Simulation summary

Calculations on a Sb dopant on a Sn site (site 1 of 2) in ordered Sn₀.₇₅Ge₀.₂₅O₂ (Cmmm) (substituted fraction x = 1/6) with SCAN (remark: doubtful: it includes the strain energy of another functional's geometry) yield a substitution energy of 1.97 eV.
With GGA-PBE, we obtain for rock-salt TaC (Fm-3m) (remark: doubtful) an average DOS within approximately ±0.4 eV of the Fermi level of 0.309 states/eV per atom.
With r2SCAN+D3(BJ), we obtain for an ultrathin sheet of ordered MoS₀.₅SeTe₀.₅ (P2₁/m) (number of layers: 1) an E_form of -0.62 eV atom⁻¹.
With RPBE, we obtain for a (112̄0)-oriented surface of La₂ZnP₂Te (P6̄m2) (film thickness 4.6 Å) an E_vac − E_VBM of 4.58 eV.